{"compound": "K3Cl2Br", "space_group": "Immm", "method": "PBE0", "computed minimum direct band gap [eV]": 6.580}
{"compound": "MgHgSeTe", "space_group": "Pmm2", "system": "on the lattice of CdHgSeTe", "method": "HSE06 hybrid DFT", "computed minimum direct band gap [eV]": 0.990}
{"compound": "BiSbSTe2", "system": "two-dimensional crystal", "method": "DFT-LDA", "computed minimum direct band gap [eV]": 1.026}
{"compound": "TaNbO5", "space_group": "Pmc21", "method": "HSE06@PBE", "computed minimum direct band gap [eV]": 4.638}